DFT results

| Crystal | Space group | Case | Theory | Remark | Isotropic part a$_{iso}$ of the ¹⁸¹Ta hyperfine tensor [MHz] |
|---|---|---|---|---|---|
| 4H-SiC | P63mc | Ta on Si's site, 4H polytype, charge 0, spin 1/2, on the quasi-cubic site of Si, about C1 symmetry, nucleus: Ta with 5 C at 2.02 to 2.92 Å, part of the defect and with the most spin | PBEsol on HSE06 geometries | transition-metal guests' couplings missed their lab check; not fully relaxed; much of the isotropic part may be the PAW potential's error; the PAW potential made test molecules' isotropic parts too large; the orbital term is left out, and may be large; the isotropic part lacks core polarization | -121 |
| HfO$_{2}$ | Pca2$_{1}$, orthorhombic | (Sr$_{\mathrm{Hf}}$–Ta$_{\mathrm{Hf}}$) defect complex, charge 0, spin 1/2, about C1 symmetry, nucleus: Ta with 7 O at 1.85 to 2.27 Å, part of the defect, 3.71 Å from the atom with the most spin | PBEsol on HSE06 geometries | transition-metal guests' couplings missed their lab check; this charge is never the stable one; the PAW potential made test molecules' isotropic parts too large; the electron may be partly the host's own; the isotropic part lacks core polarization | -0.75 |